DFT results

4H-silicon carbide, complex of substitutional Cl on the C site and substitutional Sc on the Si site (Cl_{C}–Sc_{Si}), 4H polytype, charge -1, spin 1/2, on the hexagonal site of C and the quasi-cubic site of Si, about C1 symmetry, nucleus: Sc with 3 C at 2.06 to 2.14 Å and 1 Cl at 2.33 Å, part of the defect, 3.7 Å from the atom with the most spin / DD-PBE0 on HSE06 geometries / net spin on the atom (in its Voronoi cell): 0.008 electrons